Calculated properties

AgCuGa4 (P4/mmm), Zn substituting for Ag (ZnAg), 1 out of 4
functional: r2SCAN meta-GGA
lattice constant a: 4.100 Å
lattice constant c: 6.188 Å
mean distance from the doped site to its 8 nearest neighbours: 2.632 Å
change in volume per atom: -0.849 %

ordered AgInSe1.5Te0.5 (C2), Ga substituting for In (GaIn), 1 out of 8
functional: r2SCAN meta-GGA
lattice constant a: 13.46 Å
lattice constant b: 6.190 Å
lattice constant c: 6.265 Å
mean distance from the doped site to its 4 nearest neighbours: 2.491 Å
change in volume per atom: -1.375 %

B2 TiRu (Pm-3m), Gd substituting for Ti (GdTi), 1 out of 16
functional: GGA-PBEsol
lattice constant a: 3.068 Å
mean distance from the doped site to its 8 nearest neighbours: 2.743 Å
change in volume per atom: 2.097 %

NaBi2 (Fd-3m), Pb substituting for Bi, 1 in 16
functional: r2SCAN meta-GGA
lattice constant a: 9.335 Å
mean distance from the doped site to its 6 nearest neighbours: 3.281 Å
change in volume per atom: 0.068 %